At the DD-r2SCAN level, a pair made of a substitutional C impurity at the Si site and a N monovacancy in beta-silicon nitride (N site surrounded by 3 Si atoms averaging 1.74 Å away, m_tot(q = -1) = 0 μB, m_tot(q = -2) = 1 μB, q = -2 not in its ground-state configuration) shows a charge-state transition level (1-/2-) referenced to the VBM of 6.04 eV and a charge-state transition level (1-/2-) under the CBM of 0.91 eV.
At the HSE06 level, Ge on Si's site next to Zr on Si's site in alpha-quartz SiO2 in P3221 (net spin 0 μB at charge 0 and 1 μB at charge -1) (remark: the same atoms are lower as another defect; the pair isn't bound at some charges) shows a charge-state transition level (0/1-) referenced to the VBM of 6.85 eV and a charge-state transition level (0/1-) under the CBM of 0.97 eV.
According to r²SCAN, Mn on Si's site in 3C-SiC in F-43m (net spin 4 μB at charge -1 and 5 μB at charge -2) (remark: one charge would lose its carrier to a band; this method missed its lab check) has a charge-state transition level (1-/2-) referenced to the VBM of 1.97 eV and a charge-state transition level (1-/2-) under the CBM of -0.25 eV.
According to DD-r2SCAN, a pair made of a substitutional C impurity at the O site and an O monovacancy in corundum (alumina) (spin magnetic moments of 1 and 0 μB in charge states -1 and -2, respectively, metastable in charge state -2) has a charge-state transition level (1-/2-) referenced to the VBM of 6.69 eV and a charge-state transition level (1-/2-) under the CBM of 3.46 eV.
At the r2SCAN with HSE06 band edges + a hydrogenic model with r2SCAN's band mass level, a substitutional Gd impurity at the Mg site in cubic MgSe4Zn3 in P-43m (atomically ordered alloy) (remark: the host's gap may be too narrow; this method missed its lab check; 4f levels left out) shows a charge-state transition level (1+/0) referenced to the VBM of 2.61 eV and a charge-state transition level (1+/0) under the CBM of 0.03 eV.
According to HSE06, a Pt interstitial defect in B20 ruthenium monosilicide (remark: an unsure finite-size correction; a lower state may be missing; spin-orbit coupling matters here, and is left out; less sure for a partly filled d or f shell; a charge may not be stable; this method missed its lab check) has a charge-state transition level (1+/0) referenced to the VBM of 0.14 eV, a charge-state transition level (1+/0) under the CBM of 0.60 eV, a charge-state transition level (0/1-) referenced to the VBM of 0.35 eV, a charge-state transition level (0/1-) under the CBM of 0.39 eV, a charge-state transition level (1-/2-) referenced to the VBM of 0.47 eV and a charge-state transition level (1-/2-) under the CBM of 0.27 eV.
According to DD-r2SCAN, Y on Hf's site next to a vacancy of O in monoclinic HfO2 in P21/c (in its lowest form at each charge) (remark: its two charges lie on unlike sites or axes; not checked against measurements) has a charge-state transition level (0/1-) referenced to the VBM of 5.04 eV, a dε(0/-1)/dP, referenced to the VBM of 4 meV/GPa and a pressure derivative of the (0/-1) level depth below the conduction-band minimum of 4 meV/GPa.
According to HSE06, Zr on Ga's site next to a vacancy of Ga in beta-Ga2O3 in C2/m (on the Ga site with 4 O neighbours at a mean 1.84 Å and the Ga site with 4 O neighbours at a mean 1.84 Å, net spin 2 μB at charge +2 and 1 μB at charge +1) (remark: the same atoms are lower as another defect; one charge is never the lowest (negative U); the pair isn't bound at some charges) has a charge-state transition level (2+/1+) referenced to the VBM of 1.22 eV and a charge-state transition level (2+/1+) under the CBM of 2.99 eV.
According to HSE06, B on Si's site next to Se on Si's site in diamond cubic Si in Fd-3m (in its lowest form at each charge) has a charge-state transition level (1+/0) referenced to the VBM of 0.86 eV, a dε(+1/0)/dP, referenced to the VBM of -4 meV/GPa and a pressure derivative of the (+1/0) level depth below the conduction-band minimum of -13 meV/GPa.
According to G₀W₀@r2SCAN + r2SCAN relaxation energies, a substitutional Ba impurity at the Hf site in HZO in Cmmm (remark: the carriers may be the host's own; a charge may not be stable; the host's gap may be too narrow; the carriers probably lie mostly on the host's atoms; not converged with the cell's size; not checked against measurements) has a charge-state transition level (2+/1+) referenced to the VBM of 0.64 eV.
At the dielectric-dependent range-separated hybrid r2SCAN level, F_ad on free-standing ML 2H-WSe2 at 4% tensile biaxial strain (remark: such values missed their lab check) shows a charge-state transition level (0/1-) referenced to the VBM of 1.05 eV, a charge-state transition level (0/1-) under the CBM of 0.91 eV and a (0/-1) charge transition level relative to the vacuum level of -4.80 eV.
At the DD-RSH-CAM level, interstitial Ni in cubic Y2O3 in Ia-3 (remark: a lower state may be missing; less sure for a partly filled d or f shell; a charge may not be stable; the carriers may be the host's own; the host's gap may be too wide; this method missed its lab check) shows a charge-state transition level (2-/3-) referenced to the VBM of 7.01 eV and a charge-state transition level (2-/3-) under the CBM of 0.07 eV.
According to G₀W₀@r2SCAN + r2SCAN relaxation energies, a substitutional Sn impurity at the Zn site in zinc-blende ZnS (remark: the host's gap may be too narrow; not converged with the cell's size; not checked against measurements) has a charge-state transition level (2+/1+) referenced to the VBM of 1.73 eV and a charge-state transition level (1+/0) referenced to the VBM of 2.04 eV.
According to DD-r2SCAN, a pair made of a substitutional O impurity at the N site and a N monovacancy in gallium nitride (M_tot = 1 μ_B at q = +1, M_tot = 0 μ_B at q = 0) has a charge-state transition level (1+/0) referenced to the VBM of 2.83 eV and a charge-state transition level (1+/0) under the CBM of 0.86 eV.
At the HISS level, Ga on Sb's site in zinc-blende GaSb in F-43m (net spin 1 μB at charge -1 and 0 μB at charge -2) (remark: this method missed its lab check) shows a charge-state transition level (1-/2-) referenced to the VBM of 0.30 eV and a charge-state transition level (1-/2-) under the CBM of 0.78 eV.
At the r2SCAN with HSE06 band edges level, Be on Nb's site in B-Nb2O5 in C2/c (remark: a charge may not be stable; the host's gap is unsure; the carriers probably lie mostly on the host's atoms) shows a charge-state transition level (3+/2+) referenced to the VBM of 1.05 eV, a charge-state transition level (3+/2+) under the CBM of 3.01 eV, a charge-state transition level (2+/1+) referenced to the VBM of 1.12 eV and a charge-state transition level (2+/1+) under the CBM of 2.94 eV.